DFT-r2SCAN gives LuAcS₃ [Pnma, orthorhombic] a first-step mass loss due to S release of 5.1 %.
DFT-r2SCAN predicts that Cu₃Mn₃O₈ [R3̄m, rhombohedral] has an average volume per atom of 10.1 Å³/atom.